Calculated properties

r2SCAN gives ZrGa (I41/amd) a bulk modulus B0 of 123 GPa.